Calculated properties

Q: What does DFT-HSE06 give for SrSc4Ni5 (P4/mmm)?
A: The mean density of states in a window of roughly ±0.2 eV centred on E_F is 0.480 states/eV per atom.

Q: What does r²SCAN+SOC give for BaCo2Ga9 intermetallic (P6/mmm, no. 191)?
A: The mean density of states in a window of roughly ±0.4 eV centred on E_F is 0.190 states/eV per atom.

Q: What does DFT-HSE06 give for TaCo3 intermetallic (P63/mmc, no. 194)?
A: The mean density of states in a window of roughly ±0.2 eV centred on E_F is 0.521 states/eV per atom.

Task: estimate the PET-OMat-S (machine-learned potential) result for MgSc5Zn4 intermetallic (P4/mmm, no. 123).
Answer: ΔH_f -0.31 eV per atom

Task: estimate the r²SCAN+rVV10 result for Fe substituting for Ir in Ir3Sn7 (Im-3m) (1 in 12).
Answer: energy of substitution 1.52 eV

Q: What does DFT-r2SCAN give for the lead cadmium tin telluride PbCdSn2Te4 (Pmmm, no. 47)?
A: The ΔH_f is -0.36 eV per atom.

Task: estimate the DFT-r2SCAN result for a (10-11)-oriented surface of indium telluride In2Te3 (R-3c, no. 167) (9.2 Å film).
Answer: mean distance to the closest neighbouring atom 2.867 Å, geometric slab thickness excluding atomic radii 7.399 Å and shortest interatomic distance 2.842 Å

Q: What does DFT-PBEsol give for a neutral Ag-on-Cu antisite defect in AgCu4Sn intermetallic (F-43m, no. 216) (24-atom cell, from the pure elements)?
A: The formation energy is 0.46 eV.